DFT results

According to PBEsol on HSE06 geometries, an In monovacancy in bixbyite indium oxide (charge 0, spin 1/2, on the In site with 6 O at a mean 2.19 Å, about C2 symmetry, nucleus: In with 5 O at 2.05 to 2.21 Å, 3.16 Å from the atom with the most spin, mean of 2 alike) (remark: the sign means little, as η is near 1) has a NQCC of ¹¹⁵In of -128 MHz.

According to LAK on r2SCAN geometries, an In atom (bonded to 6 O at 2.11 to 2.26 Å) in amorphous indium zinc oxide with an atomic In:Zn ratio of 1:1 (quenched structure 2, no defects) (remark: such values missed their lab check, which had only other elements; a learned potential made the glass) has a C_Q (e²qQ/h) of ¹¹⁵In of -137 MHz.

According to r2SCAN+rVV10, initially bare Ir(111), after adsorbing 11.8 H per nm² (0.76 nm² cell) (remark: from a provisional projection) has an average back-bond ICOHP to Ir before surface modification (bonds that stay intact, surface Ir that receives 1 added H) of -1.53 eV and a mean ICOHP of the intact Ir–Ir back bonds after modification, for surface Ir bonded to 1 added H of -1.46 eV.

At the r2SCAN level, an In atom (bonded to 5 O; 3.86 Å from the defect) at an O vacancy (charge 0; the missing O was bonded to 1 In, 1 Ga and 1 Zn; nearest metals In at 1.6 Å, Ga at 1.7 Å, Zn at 2.2 Å, Zn at 3.0 Å and Ga at 3.6 Å) in amorphous InGaZnO4 (remark: such values missed their lab check, which had only other elements; a learned potential made the glass) shows a C_Q (e²qQ/h) of ¹¹⁵In of 183 MHz and a η (EFG) of 0.65.

According to ωB97M-V//r2SCAN+rVV10, HNMe2 adsorbed on hydroxylated rutile SnO2(110), with 4.7 terminal OH and 4.7 bridging OH per nm² (coverage 0.78 per nm², intact) (remark: not checked against measurements; depends on the slab's thickness) has an E_slab+ads − E_slab − E_ads,free of -0.62 eV.

According to PBEsol (partly with r2SCAN force constants) + T-matrix and Boltzmann transport, a substitutional Zn impurity at the Al site in wurtzite aluminum nitride (space group P63mc) (charge state -1, free-carrier scattering neglected, directionally averaged) (remark: the same calculation in r2SCAN missed its lab check on dopants that give free carriers; the defect's scattering is probably a little low) has a defect concentration n_d that lowers κ_L by 10% at room temperature of 5.2e+18 per cm³ and a defect concentration n_d that lowers κ_L by 50% at room temperature of 9.1e+19 per cm³.

At the r2SCAN level, charge-compensated Gd/Ge co-doped polar orthorhombic Hf0.5Zr0.5O2 (Pca2_1) with Gd on 6.25% and Ge on 3.12% of cation sites and vacancies on 1.56% of O sites (zero stress, single Zr15Hf14Gd2GeO63 SQS cell, homogeneous polarization switching with polar and spacer layers interchanged) (remark: not checked against measurements) shows a ΔE_sw (switching barrier) of 36.4 meV per formula unit, an energy difference between the reversed and initial states at fixed dopant positions of 22.4 meV per formula unit and a P_s = ΔP/2 along the c axis of 44.0 μC cm⁻².

At the B2GP-PLYP-D3(BJ)//ωB97X-D3(BJ) level, electron-impact cracking of Ru(CO)3(OH2) gas to Ru(CO)3⁺ + H2O + 2e⁻ (remark: not checked against measurements) shows a minimum energy thermochemically required for the reaction at 0 K of 8.83 eV.

According to r2SCAN, an O monovacancy neighboring a substitutional S impurity at the O site in monoclinic gallium oxide (defect charge +2, O sites with CN = 4 (host O–Ga 1.87–2.07 Å) and CN = 3 (host O–Ga 1.84–1.94 Å)) has a q_Bader(Ga) averaged over 2 atoms 2.9 Å from the defect center of 1.90 e, a net Bader charge of one oxygen atom located 3.1 Å from the centre of the defect of -1.29 e, a q_Bader(Ga) for one atom 3.4 Å from the defect center (lower of 2 distinct values at this distance) of 1.78 e, a net Bader charge of one gallium atom located 3.4 Å from the center of the defect, for the higher-valued of 2 kinds of site there of 1.95 e, a q_Bader(O) averaged over 3 atoms 3.5 Å from the defect center of -1.28 e and a net Bader charge of one oxygen atom located 4.1 Å from the centre of the defect of -1.28 e.

According to optB88-vdW//rev-vdW-DF2, the reaction CH3NC(CH3)(O)NCH3* → CH3NC(CH3)O* + CH3N* on Ru(0001) (remark: not checked against measurements) has a reaction energy relative to isolated adsorbed species, without coadsorbate interactions of -1.60 eV.

According to ωB97M-V//ωB97X-D3(BJ), the gas-phase protolysis CuCl + HI → CuI + HCl (remark: this method missed its lab check on transition metals' reaction enthalpies) has an enthalpy change from reactants to products at 298 K of -41.0 kJ mol⁻¹, a Gibbs free energy change for the reaction at 100 °C and 1 bar of -40.5 kJ mol⁻¹, a Gibbs free energy change for the reaction at 200 °C and 1 bar of -40.3 kJ mol⁻¹, a Gibbs free energy change for the reaction at 300 °C and 1 bar of -40.2 kJ mol⁻¹ and a Gibbs free energy change for the reaction at 400 °C and 1 bar of -40.1 kJ mol⁻¹.

At the optB88-vdW//rev-vdW-DF2 level, the net ALD reaction TiBr4(g) + 4 SiH2I2(g) → TiSi2(s) + 4 HI(g) + 4 HBr(g) + 2 SiI2(g) (remark: this method missed its lab check, putting depositions too far uphill) shows a reaction energy (electronic) of 8.68 eV, a Gibbs free energy of reaction at 200 °C and 1 bar partial pressure of each gas of 5.26 eV, a Gibbs free energy of reaction at 300 °C and 1 bar partial pressure of each gas of 4.63 eV and a Gibbs free energy of reaction at 400 °C and 1 bar partial pressure of each gas of 3.99 eV.

At the optB88-vdW//rev-vdW-DF2 level, the reaction Co(iPr-amd)2* → Co(CH3CH(CH2)NC(CH3)NCH(CH3)CH3)(iPr-amd)* + H* on Co(0001) (iPr-amd: N,N'-diisopropylacetamidinate) (remark: the same calculation in rev-vdW-DF2 missed its lab check) shows an activation energy from the adsorbed reactant of 1.03 eV and an apparent activation barrier, referenced to the gas-phase reactant of -2.19 eV.

According to HSE06 on r2SCAN geometries, a Ga atom (bonded to 4 O; 2.48 Å from the defect) at interstitial H (charge +1; as a hydroxyl; nearest metals Ga at 2.5 Å, Zn at 2.6 Å, Ga at 2.8 Å, Ga at 3.4 Å and Zn at 3.5 Å) in amorphous gallium zinc oxide with an atomic Ga:Zn ratio of 5:1 (remark: such values missed their lab check; a learned potential made the glass; includes a lasting rearrangement of the glass) has a ⁷¹Ga quadrupole coupling constant (C_Q) of -17.2 MHz.

At the CCSD(T)//ωB97X-D3(BJ) level, the gas-phase dissociation HfEtCl → HfEt + Cl (remark: not checked against measurements; the spin-orbit correction may lower a closed shell slightly too much) shows a dissociation energy at 0 K of 5.30 eV.

At the ωB97M-V//PBE0-D3(BJ) level, the gas-phase reaction BEt3 → BHEt2 + C2H4 (remark: not checked against measurements) shows a reaction enthalpy change, ΔH_rxn (298 K) of 138.9 kJ mol⁻¹, a ΔG_rxn at 298 K and 1 bar of 88 kJ mol⁻¹, a ΔG_rxn at 500 K and 1 bar of 53 kJ mol⁻¹ and a ΔG_rxn at 700 K and 1 bar of 18 kJ mol⁻¹.

According to CCSD(T)//ωB97X-D3(BJ), the gas-phase dissociative ionization e⁻ + TiCpH3 → TiH3 + Cp⁺ + 2 e⁻ (remark: not checked against measurements; some of this molecule's thresholds have a large triples correction) has a minimum energy thermochemically required for the reaction at 0 K of 12.66 eV.

At the rev-vdW-DF2 level, an ordered monolayer of the phosphonic acid C11H25O3P (R-PO(OH)2 → RPO3H* + H*, R = undecyl, H* on a surface anion) on adsorbate-free monoclinic ZrO2(-111) surface (areal density 2.25 nm⁻², 1-molecule supercell) (remark: this kind of calculation missed its lab check; such tilts were far too large; protons moved, so the layer isn't quite the equation's product) shows a cant angle of the chains from the surface normal of 68 deg.

According to scalar-relativistic r2SCAN, an isolated neutral Mg–Mo atom pair (lowest unrestricted SCF solution located) has a ⟨S²⟩(R = 0.2 Å) of 2.25, a ⟨S²⟩(R = 0.25 Å) of 0.00, a ⟨S²⟩(R = 0.3 Å) of 0.00, a ⟨S²⟩(R = 0.35 Å) of 0.00, a ⟨S²⟩(R = 0.4 Å) of 0.00 and a ⟨S²⟩(R = 0.45 Å) of 2.01.

At the B2GP-PLYP-D3(BJ)//ωB97X-D3(BJ) level, the gas-phase dissociative electron attachment e⁻ + TeOF3 → TeF3 + O⁻ (remark: not checked against measurements) shows a minimum energy thermochemically required for the reaction at 0 K of 1.45 eV.

According to r2SCAN, an Au interstitial in 4H-silicon carbide (space group P63mc) (spin state with total moment 1 μB for defect charge 0 and 0 μB for defect charge -1, metastable form of the defect at charge 0) (remark: one charge is never the lowest (negative U)) has a mass-weighted lattice relaxation ΔQ between the 0 and -1 charge states of 1.62 amu^½ Å and a peak atomic displacement for the 0/-1 charge-state pair of 0.13 Å.

At the r2SCAN+rVV10 level, HCl on Si(100)-(2×1) bearing an OH–H pair on every dimer in the same-side (non-alternating) arrangement along the row (adsorbed without dissociation, 0.85/nm²) shows an E_def(surface) of 0.10 eV, an adsorbate strain energy (distortion/interaction analysis) of 0.08 eV, an interaction energy of the deformed adsorbate and surface of -0.71 eV, a nonlocal dispersion component of E_ads of -0.13 eV, a ΔZPE of adsorption of 0.05 eV and a highest harmonic ν̃ of the adsorbate of 1948 cm^-1.

At the optB88-vdW//rev-vdW-DF2 level, the reaction cyclo[C(CHC)CHCHCHCH]* → CHCHC(CHC)CHCH* on Ni(111) (remark: the same calculation in rev-vdW-DF2 missed its lab check) shows an activation energy from the adsorbed reactant of 1.06 eV.

According to LDA on r2SCAN+rVV10 geometries, the (10-10) 180° domain wall in wurtzite Al0.833Ca0.083Hf0.083N (zigzag inversion domain boundary (IDB*), single random configuration of 216 sites) (remark: not checked against measurements) has a domain-wall energy of 192 mJ/m² and an average barrier to domain-wall displacement by one step with the wall constrained to stay planar of 381 mJ/m².

At the transition-state theory on rev-vdW-DF2//r2SCAN+rVV10 level, bis(acetylacetonato)dioxomolybdenum adsorbed on a-Ta2O5 (4.7 OH/nm²) (1.27 nm² slab cell, gas phase at 10 Pa) (remark: not checked against measurements; one patch of a glass that a learned potential made; the slab has a lower form) shows a base-10 logarithm of the equilibrium fractional coverage of the intact adsorbate at 250 °C, without reactions of -2.6.

At the ωB97M-V//ωB97X-D3(BJ) level, the gas-phase dissociation ZrCl(OH)2⁺ → ZrCl(OH) + OH⁺ (remark: not checked against measurements; a ground state's spin is unsure) shows a fragmentation energy at 0 K of 11.82 eV.

According to r2SCAN with HSE06 band edges, a Mo interstitial in α-aluminum fluoride (space group R-3c) (dopant-favourable growth limit, μ_Mo − μ_Mo(elemental) = 0 eV) (remark: a lower state may be missing; the defect may not keep this charge in a larger cell; an unsure finite-size correction; not checked against measurements) has a defect formation energy of the +5 charge state for E_F at the valence band edge of -8.89 eV.

At the HSE06 level, a substitutional Cr impurity at the Ti site in anatase titanium dioxide (global-minimum configuration found for each charge state) (remark: an unsure charge correction; the supercell may bias an open shell's anisotropy; not checked against measurements) shows an ε(+1/0) − E_VBM at ΔV/V = +1.5% (hydrostatic) of 1.265 eV, a (+1/0) charge transition level above the VBM at +2% biaxial strain in the (001) plane of 1.182 eV and a thermodynamic transition level (+1/0) relative to the valence band maximum, uniaxial stress along [100] giving +1% strain, energetically preferred orientation of 1.210 eV.

At the transition-state theory on rev-vdW-DF2//r2SCAN+rVV10 (no better than guessing on published processes) level, the initial uptake of RuO4 after the inhibitor ethanethiol (100 Pa; a layer with a one-molecule gap in each cell wherever it stays) on bare TiN(100) versus amorphous Si3N4 with 4.3 NH2 and 4.3 NH per nm² (precursor at 10 Pa) (remark: this method missed its lab check on sticking probabilities; first steps on ideal surfaces, not a film's selectivity; one patch of a glass that a learned potential made; the limits are for a further step that takes 1 s or no time; the slab has a lower form; this approach missed its lab check on selectivity; uptake on TiN(100) is rough) shows a lower bound on log₁₀(r_TiN(100)/r_Si3N4) at 350 °C of 7.8 and an upper bound on log10(r_TiN(100)/r_Si3N4) at 350 °C of 10.1.

At the a mean-field microkinetic model on optB88-vdW//rev-vdW-DF2 (worse than guessing on published processes) level, thermal ALD of RuAl on Al-terminated RuAl(100) from RuCp2, then AlCl3, then H2 (doses: 10 Pa for 2 s then 100 Pa for 10 s then 100 Pa for 10 s, with 5 s purges) (remark: this model missed its lab check; the model has no sink for the precursor's carbon, so any that stays limits growth; no growth of RuAl, with solid C favoured; that may be false, as this functional puts deposition too far uphill; not yet steady) shows a net number of Al atoms deposited per unit area per cycle at 400 °C of 0.00 atoms/nm² and a net number of Ru atoms deposited per unit area per cycle at 400 °C of 0.0071 atoms/nm².

At the harmonic transition-state theory on rev-vdW-DF2 level, the reaction PO* → O* + P* on Al-terminated Al3Ta(110) (remark: this method missed its lab check on barriers; the saddle is mainly another motion than the bond's breaking) shows a base-10 logarithm of the forward reaction rate constant in s⁻¹ at 200 °C of 11.1, a base-10 logarithm of the forward reaction rate constant in s⁻¹ at 300 °C of 11.4, a base-10 logarithm of the forward reaction rate constant in s⁻¹ at 400 °C of 11.5 and a log10 of the reverse rate constant in s⁻¹ at 300 °C, per site at unit coverages of -1.2.

At the rev-vdW-DF2 level, an ordered monolayer of the thiol C12H23F3S (R-SH → RS* + ½ H2, R = 12,12,12-trifluorododecyl) on adsorbate-free Cu(100) surface (areal density 4.51 nm⁻², 2-molecule supercell) (remark: not checked against measurements) shows a Φ_bare of 4.81 eV.